First-principles data

[r2SCAN meta-GGA] AgSeF₆ (No. 149): reflectivity at 450 nm = 2 %, reflectivity at 550 nm = 2 %, reflectivity at 633 nm = 6 %, reflectivity at 650 nm = 8 %
[r2SCAN meta-GGA] Fe₄MoTi₅ (No. 123): reflectivity at 450 nm = 59 %, reflectivity at 550 nm = 59 %, reflectivity at 633 nm = 60 %, reflectivity at 650 nm = 59 %
[r²SCAN+rVV10] TaS3 (C2/m): reflectivity at 450 nm = 34 %, reflectivity at 550 nm = 30 %, reflectivity at 633 nm = 28 %, reflectivity at 650 nm = 27 %
[r2SCAN meta-GGA] Ni₁₀HoSi₂ (No. 129): reflectivity at 450 nm = 59 %, reflectivity at 550 nm = 61 %, reflectivity at 633 nm = 61 %, reflectivity at 650 nm = 61 %
[r2SCAN meta-GGA] Ti₄ScN₅ (No. 71): reflectivity at 450 nm = 12 %, reflectivity at 550 nm = 52 %, reflectivity at 633 nm = 77 %, reflectivity at 650 nm = 79 %
[r²SCAN+rVV10] SnHgSe (No. 156): reflectivity at 450 nm = 62 %, reflectivity at 550 nm = 59 %, reflectivity at 633 nm = 55 %, reflectivity at 650 nm = 54 %
[r2SCAN meta-GGA] SnCu₂Y₂Ge (No. 156): reflectivity at 450 nm = 49 %, reflectivity at 550 nm = 59 %, reflectivity at 633 nm = 61 %, reflectivity at 650 nm = 60 %
[r2SCAN meta-GGA] Cu₂Mg₄Ca (No. 136): reflectivity at 450 nm = 77 %, reflectivity at 550 nm = 82 %, reflectivity at 633 nm = 81 %, reflectivity at 650 nm = 81 %
[r2SCAN meta-GGA] IrCr (No. 65): reflectivity at 450 nm = 64 %, reflectivity at 550 nm = 57 %, reflectivity at 633 nm = 57 %, reflectivity at 650 nm = 57 %
[r2SCAN meta-GGA] La2AlSn8 (P4/mmm): reflectivity at 450 nm = 67 %, reflectivity at 550 nm = 72 %, reflectivity at 633 nm = 73 %, reflectivity at 650 nm = 74 %
[r2SCAN meta-GGA] ScSn (Pnma): reflectivity at 450 nm = 45 %, reflectivity at 550 nm = 45 %, reflectivity at 633 nm = 47 %, reflectivity at 650 nm = 47 %
[r2SCAN meta-GGA] Sr4Ga3Al (Pmm2): reflectivity at 450 nm = 42 %, reflectivity at 550 nm = 44 %, reflectivity at 633 nm = 43 %, reflectivity at 650 nm = 44 %
[r2SCAN meta-GGA] ZnPtNb₂ (No. 47): reflectivity at 450 nm = 54 %, reflectivity at 550 nm = 56 %, reflectivity at 633 nm = 56 %, reflectivity at 650 nm = 56 %
[r2SCAN meta-GGA] Zn₄Mg₃Ca₂ (No. 12): reflectivity at 450 nm = 68 %, reflectivity at 550 nm = 75 %, reflectivity at 633 nm = 78 %, reflectivity at 650 nm = 78 %
[r2SCAN meta-GGA] Al₂PdMg (No. 63): reflectivity at 450 nm = 52 %, reflectivity at 550 nm = 56 %, reflectivity at 633 nm = 63 %, reflectivity at 650 nm = 66 %
[r2SCAN meta-GGA] FeB-type zirconium monosilicide: reflectivity at 450 nm = 44 %, reflectivity at 550 nm = 48 %, reflectivity at 633 nm = 52 %, reflectivity at 650 nm = 53 %